Crystal & Symmetry & Functional & Remark & Energy relative to the composition-weighted average of SiO$_2$ and TiO$_2$ in their P3221 forms [meV atom⁻¹] \\
\hline
TiSi2O6 & C2 & MS2 & doubtful: it includes the strain energy of another functional's geometry & 1.856 \\